{"formula": "La2CoNiO6", "sg": "R-3", "xc": "PBEsol", "remark": "doubtful", "lowest optical phonon at the zone centre (negative if imaginary) [cm⁻¹]": 60.83}